Calculated properties

According to DFT-r2SCAN, an extra Y atom in amorphous Ti47N33O20 (relaxed from the largest voids, mean over sites) (remark: a learned potential made the glass) has a Bader charge of Y (at rest) of 2.03 e, a Bader volume of Y (at rest) of 12.7 Å³, a magnetic moment of Y (at rest) of 0 μB and a distance from Y to its nearest atom (at rest) of 2.19 Å. At the HSE06 ΔSCF on r²SCAN+rVV10 geometries level, an N atom (in C6H18HfN3; bonded to 2 C, and to Ge of the surface) of the adsorbed product of the step Hf(NMe2)3* → Hf(NMe2)2* + NMe2* (earlier: Hf(NMe2)4 dissociates at its bond to NMe2) on bare Ge(100) slab with p(2×2) dimer buckling (adsorption density 0.78 nm⁻²) (remark: its lab check passed, but had no case like this; the product may have lower forms) shows a core-level N 1s binding energy (from the vacuum level of the adsorbate-free surface, calibrated to one measured line) of 403.07 eV. At the HSE06 on r²SCAN geometries level, an O atom (bonded to 2 Ga and 1 Zn; to 2 Ga and 2 Zn without the defect; 2.72 Å from the defect) at an O vacancy (charge +2; the missing O was bonded to 2 Ga and 2 Zn; nearest metals Zn at 2.1 Å, Ga at 2.5 Å, Zn at 2.5 Å, Ga at 3.3 Å and Ga at 3.3 Å) in amorphous In-Ga-Zn oxide (In:Ga:Zn = 1:3:6) (remark: such values missed their lab check; a learned potential made the glass; includes a lasting rearrangement of the glass) shows a quadrupole coupling C_Q of ¹⁷O of -4.31 MHz. According to DFT-HSE06, a Li dopant on an As site in monoclinic diarsenic triselenide (4e site, 3 × Se at avg. 2.42 Å, all Δμ = 0 vs. the pure elements) (remark: not checked against measurements) has a formation energy with Fermi level in mid gap of -0.86 eV, a most stable charge with Fermi level in mid gap of 0.00 e, a formation energy with Fermi level at valence band top (charge +2) of -1.94 eV, a formation energy with Fermi level at valence band top (charge 0) of -0.86 eV and a formation energy with Fermi level at valence band top (charge -2) of 1.61 eV. At the binary-encounter-Bethe (BEB) theory on G0W0 levels//ωB97X-D3(BJ) level, gaseous As(CF3)2 (name: bis(trifluoromethyl)arsenic) (remark: not checked against measurements) shows a total electron-impact ionization cross section at 100 eV of 13.1 Å², a total electron-impact ionization cross section at 200 eV of 11.8 Å², a total electron-impact ionization cross section at 500 eV of 7.66 Å² and a total electron-impact ionization cross section at 1000 eV of 4.86 Å². At the LAK on r²SCAN geometries level, a Ga atom (bonded to 4 O; 3.60 Å from the defect) at an O vacancy holding two H (charge +2; as one H on metal and a hydroxyl; the missing O was bonded to 3 Ga; nearest metals Ga at 1.9 Å, Ga at 2.0 Å, Ga at 2.1 Å, Zn at 3.0 Å and Ga at 3.1 Å) in amorphous Ga-Zn oxide (Ga:Zn = 5:1) (remark: such values missed their lab check; a learned potential made the glass) shows a quadrupole coupling C_Q of ⁷¹Ga of 14.6 MHz. According to RPBE on r²SCAN geometries, one impact of a neutral 35 eV Ar atom on (111) face of copper, initially clean, with 9.1 Cl per nm² added (impinging along the normal, 0.1 Å off the middle of the widest gap between top atoms, lateral distances 0.09 Å to Cu sitting 0.5 Å below the top and 1.39 Å to Cu sitting 2.5 Å below the top, 0 K slab, when the force on the projectile peaks) (remark: not checked against measurements; one trajectory, not a mean) has a potential energy (relative to the slab at rest and the projectile far away) of 24.05 eV. At the r²SCAN+rVV10 level, a loss peak (mostly the Ge-H stretch of GeH bonded to three Si) in the infrared difference spectrum (after less before, reacting groups only, field normal to the surface, 20 cm-1 line width) of the step Si-H* + Hf(NEtMe)4 → Si-Hf(NEtMe)3* + HNEtMe on hydrogen-covered (100) face of Si$_{0.5}$Ge$_{0.5}$ (2×1 phase, one H bound to each dimer atom) (A$_{cell}$ = 1.2 nm²) (remark: one random arrangement of the alloy; the product may have lower forms) shows a harmonic wavenumber of 2067 cm-1. According to DFT-r2SCAN, migration of the C interstitial in nickel monosilicide (Pnma) (at the highest-energy saddle point for 3D diffusion, C coordinated by 3 Si and 3 Ni) has a vibrational energy ħω of C in the fixed host (lower of two modes across the path) of 56 meV and a vibrational energy ħω of C in the fixed host (higher of two modes across the path) of 87 meV. At the HSE06 on r²SCAN geometries level, Mg substituting for Si at the C core of the Lomer edge dislocation in carborundum (F$\bar{4}$3m) (Burgers vector 1/2⟨110⟩, line along ⟨110⟩, glide plane (001), core structure: 5/7 ring, one defect per 12.3 Å of line) (remark: not checked against measurements; the crystal between the cell's cores is strongly sheared) shows a most stable charge state (at the core, Fermi level at mid-gap) of -1 e, a most stable charge state (in the bulk, Fermi level at mid-gap) of -1 e, a transition level above the bulk valence band (-1/-2, at the core) of 1.16 eV, a transition level above the bulk valence band (+1/0, in the bulk) of 0.48 eV, a transition level above the bulk valence band (0/-1, in the bulk) of 0.80 eV and a transition level above the bulk valence band (-1/-2, in the bulk) of 1.29 eV. At the BEEF-vdW + harmonic transition-state theory on rescaled rev-vdW-DF2 geometries and vibrations level, B diffusion toward the bulk at the W(100) surface (B coverage 1.2 atoms/nm², from the most stable surface site to the most stable subsurface site up to 2.15 Å deep) (remark: not checked against measurements; the saddle leads to a state with a displaced host atom) shows a log10 of the rate constant in s⁻¹ (200 °C) of -12.8, a log10 of the rate constant in s⁻¹ (300 °C) of -8.2 and a log10 of the rate constant in s⁻¹ (400 °C) of -5.0. According to LAK ΔSCF on r²SCAN geometries, an O atom (bonded to 4 Hf at 2.11 to 2.32 Å; 2.5 Å from the defect's centre; 3.5 Å into the amorphous HfO2 from the electrode's outer plane) at H on O's site (1.3 Å outside the electrode's outer plane) in a stack of amorphous HfO2 between W(110) electrodes with 6.2 more O per nm² (remark: atoms' shifts narrowly missed their lab check; one small model of the interface; the stack has a lower, rebuilt form; the oxide's binding energies are probably too high) has a core-level O 1s binding energy (from the Fermi level, calibrated to one measured line) of 531.21 eV.